DFT results

DFT-LDA run on antipolar orthorhombic (Pbca) ZrO2 with Si on 6.25% of the cation sites, with the dopants filling adjacent cation planes in turn, normal to the polar phase's c axis, relaxed lattice, Zr30Si2O64 simulation cell (remark: not checked against measurements) finished: shortest edge length of the pseudo-cubic unit cell = 4.980 angstrom, intermediate pseudocubic lattice constant = 5.027 angstrom, largest pseudocubic lattice parameter = 5.221 angstrom